Simulation summary

β-Si₃N₄(0001) termination carrying 6.0 NH₂ + 6.0 NH per nm², Fe atom (in C4FeO4; bonded to 4 C, and to N of the surface) of the adsorbed product of the step Fe(CO)5 → Fe(CO)4* + CO, coverage 0.67 per nm² / r2SCAN+rVV10 (remark: the product may have lower forms) / smallest bonded Fe–C distance: 1.74 Å / longest Fe–C bond: 1.79 Å / interatomic distance of the Fe-N bond (adsorbate to substrate): 2.09 Å / vertical position with respect to the top non-H surface atom prior to adsorption: 2.0 Å
α-cristobalite SiO2(101) with 4.9 single silanols per nm², Fe atom (in C4FeO4; bonded to 4 C, and to O of the surface) of the adsorbed product of the step Fe(CO)5 → Fe(CO)4* + CO, coverage 0.61 per nm² / r2SCAN+rVV10 (remark: the product may have lower forms) / smallest bonded Fe–C distance: 1.74 Å / longest Fe–C bond: 1.80 Å / interatomic distance of the Fe-O bond (adsorbate to substrate): 2.13 Å / vertical position with respect to the top non-H surface atom prior to adsorption: 1.4 Å